Calculated properties

Formula	Space group	System	Functional	Remark	Result
the reaction BH3* → BH2* + H* on Ir(111) precovered with 3.1 acac per nm²	-	1.61 nm² cell, acac: acetylacetonate	r2SCAN+rVV10//rev-vdW-DF2	the same calculation in rev-vdW-DF2 missed its lab check on clean surfaces' barriers; the layer has a lower arrangement that the search missed; the search may have missed a lower arrangement of the layer; no saddle was found on the path; the clean surface's cell may differ in width; the clean surface's value is doubtful; further bonds break past the saddle; the top lies below the separated reactants or products	E_max(covered) − E_max(clean) along the proposed path, each referenced to the gas 0.48 eV
hydroxylated monoclinic ZrO₂(1̄11) surface (4.5 bridging OH/nm²)	-	Cl atom (in Cl2Hf; bonded to Hf, and to Zr of the surface) of the adsorbed product of the step O-H* + O-HfCl3* → (O)2HfCl2* + HCl (earlier: HfCl4 binds at O-H and loses Cl as HCl), coverage = 0.75/nm2	HSE06 ΔSCF on r2SCAN+rVV10 geometries	not checked against measurements; the product may have lower forms	Cl 2p3/2 BE shift (reference: Cl attached to Hf in HfCl₄ vapor) -2.96 eV
rutile titanium(IV) oxide	P4₂/mnm	Ti-site Os (OsTi), total magnetic moment 3 μB for q = +1 and 2 μB for q = 0	HISS	depends on the cell's size; the host also self-traps holes; such values missed their lab check	vertical luminescence energy for valence-band hole capture, initial defect charge 0 1.80 eV; vertical hole photoionization energy of the defect in charge state +1 3.69 eV
rutile SnO2	P42/mnm	Sb on Sn's site, in its lowest form at each charge	hybrid DFT (HSE06)	not checked against measurements	relaxation volume in charge state +1 with the Fermi level at the valence band maximum -2.9 Å^3; relaxation volume at charge +1, Fermi level at the bottom of the conduction band 5.9 Å^3; dE_f/dε_∥ ((001) biaxial strain, tension positive, charge state +1, EF = E_VBM) 45 meV/%; dE_f/dε (uniaxial stress ∥ [100], tensile ε > 0, q = +1, EF = E_VBM) 9 meV/%
Si-O bond breaking by acid hydrolysis (H₃O⁺, aqueous) in the Si(OH)₂F-OSi(OH)₃ cluster model of SiO₂	-	associative pathway, 2 additional explicit waters, etchant concentration 1 mol/L	r2SCAN-D4/SMD//B3LYP-D4	this method missed its lab check; probably too high, as the hydronium must stay beside the bond	complexation free energy at 25 °C (reactant complex minus separated reactants) 17.3 kJ/mol; Gibbs free energy of the first transition state (Si-O bond formation) relative to the separated reactants at 25 °C 55.0 kJ/mol; free energy of intermediate 1 (adduct) at 25 °C with respect to the separated reactants 50.3 kJ/mol; free energy of the hydrogen-transfer transition state TS2 with respect to the isolated reactants at 25 °C 77.5 kJ/mol; ΔG(separated reactants → adduct Int2) at 25 °C 76.2 kJ/mol; free energy of the product complex with respect to the isolated reactants at 25 °C 42.7 kJ/mol
indium gallium oxide (amorphous, 1 In per 2 Ga)	-	24 In atoms, undefected host, quenched structure no. 3	r2SCAN with semicore states	such values missed their lab check, which had only other elements; a learned potential made the glass	average absolute nuclear quadrupole coupling constant C_Q of ¹¹⁵In across all sites 243 MHz; ⟨abs(C_Q)⟩ of ¹¹⁵In over the 9 sites with 5 In–O bonds each 246 MHz; ⟨abs(C_Q)⟩ of ¹¹⁵In over the 14 sites with 6 In–O bonds each 251 MHz
densified SiO₂ glass	-	reaction Si-O + H2 → Si-H + H-O of one molecule with one Si-O bond, lowest value found among bonds of this type	rev-vdW-DF2 on r2SCAN+rVV10 geometries	barely checked against measurements; the glass is a bond-switching model; probably about 0.2 eV too low, to judge by coupled cluster on molecules	ETS (vs. free gas + empty glass) 1.80 eV
Bi in bcc Mo at the Σ = 3 symmetric tilt boundary, GB plane (111), rotation axis [11̄0]	-	1 solute atom per 0.69 nm²	DFT (r2SCAN)	only its sign was checked against measurements	change in ideal work of separation per segregant atom, Rice-Wang thermodynamic model, segregant at its most favourable site on either fracture surface (negative if embrittling) -2.80 eV; change in ideal work of separation per area, solute in its most stable free-surface site on either side -0.65 J/m^2
cubic strontium titanium oxide	-	Ti-site Sc (ScTi)	hybrid DFT (HSE06)	-	minimum Sc–O interatomic distance in charge state +1 1.96 Å; Sc off-site displacement, q = +1 0.07 Å; minimum Sc–O interatomic distance in charge state -1 2.04 Å; Sc off-site displacement, q = -1 0.00 Å
zirconium disilicide	Cmcm	free-standing 3.96 nm thick (010) film, 26-atomic-layer slab, both surfaces Si-terminated, unrelaxed spacing of 2.14 Å to the subsurface Zr layer, T = 300 K, transport along [100]	DFT (r2SCAN)	not checked against measurements	ballistic Landauer conductance per width 16.6 G₀/nm; ballistic conductance per unit cross-sectional area 0.325 ×10¹⁵ S/m²; ballistic conductance per unit area normalised by its bulk value 0.980; bulk-normalized conductivity (CRTA, same τ as bulk) 0.816
first transition state for Ge-Si bond breaking in aqueous etching of SiGe (cluster model GeH₂(OH)-SiH₃, H2O attack assisted by H₃PO₄)	-	3 further explicit waters, etchant at 1 mol/L, direct path with no adduct; at this point: Ge-O forms, Ge-Si breaks and H transfer	ωB97M-V/SMD//B3LYP-D4	-	WBI(Ge–Si_leaving) 0.17; IAO charge on the central Ge atom 1.12 e; IAO-derived partial atomic charge on the Si being displaced -0.27 e; Ge-O WBO (bond being formed) 0.66
a-Nb₂O₅	-	one Kr atom, at one cell's bottleneck, in a ring of 5 Nb and 5 O atoms, centred 1.97 Å from the nearest atom of the undisturbed glass, closest contact Kr to O 2.53 Å	rev-vdW-DF2 on r2SCAN+rVV10 geometries	not checked against measurements; a learned potential made the glass; bonds of the glass change; one of the path's saddles is unconfirmed, so the barrier may be too low	energy barrier for permeation from the gas phase to the highest saddle point on the most favourable path through the glass 3.72 eV; overall diffusion barrier along the optimal minimum-energy path (MEP) through the glass, referenced to the lowest-energy site 3.27 eV
single C_Al defect 2.9 Å beneath the Al-terminated NiAl(100) surface	-	-	BEEF-vdW on rescaled rev-vdW-DF2 geometries	the same calculation in rev-vdW-DF2 missed its lab check on pure metals; the clean slab may be magnetic; metastable, as a structure with a displaced host atom lies lower	substitution energy E_subst with CH₄ gas minus 2 H₂ as the C source and solid Al as the Al sink 5.11 eV
indium gallium oxide (amorphous, 1 In per 5 Ga)	-	Ga atom (with a share of the trapped electrons; neighbours O at 1.88, 1.97 and 1.99 Å; nearest metal Ga at 2.63 Å; 1.53 Å from the defect) at an O vacancy (charge 0; the missing O was bonded to 3 Ga; nearest metals Ga at 1.5 Å, Ga at 1.7 Å, Ga at 1.9 Å, Ga at 3.6 Å and Ga at 3.6 Å)	HSE06 on r2SCAN geometries	such values missed their lab check; a learned potential made the glass	C_Q (e²qQ/h) of ⁷¹Ga -26.3 MHz; quadrupolar asymmetry parameter ηQ 0.37
Al-P bond breaking by acid hydrolysis (H₃O⁺, aqueous) in the AlCl₂(H₂O)-PH₂ cluster model of AlP	-	extra explicit H2O: 3, etchant: 1 mol/L, reaction type: hydrolysis	DLPNO-CCSD(T)/CBS//B3LYP-D4 plus ωB97M-V/SMD solvation	this method missed its lab check; the change with temperature is unreliable; the metal has fewer neighbors than in many solids, so may react far more easily than its film; the metal may hold too few waters; ωB97M-V's barriers on metals are below measured ones	log10 of the pseudo-first-order Eyring rate constant per bond in s⁻¹ at 80 °C and 1 mol/L etchant 4.2; log10 of the pseudo-first-order Eyring rate constant per bond in s⁻¹ at 160 °C and 1 mol/L etchant 3.8
reaction AlH3(N(CH3)3)* → AlH3* + N(CH3)3* on Al-terminated θ-CuAl2(001) precovered with 1.1 hfac per nm²	-	1.83 nm² cell, hfac: hexafluoroacetylacetonate	r2SCAN+rVV10//rev-vdW-DF2	the same calculation in rev-vdW-DF2 missed its lab check on clean surfaces' barriers; the saddle has no imaginary mode on a rigid slab; the clean surface's cell may differ in width	change in apparent activation energy relative to the clean surface, both measured from the gas phase 0.08 eV